DFT results

amorphous InGaZnO4 of low density (5.53 g/cm³), Ga atom (bonded to 4 O at 1.80 to 1.93 Å), defect-free, quenched sample 4 by r2SCAN (remark: such values missed their lab check; a learned potential made the glass) -> NQCC C_Q for Ga-71 17.6 MHz, EFG tensor asymmetry 0.51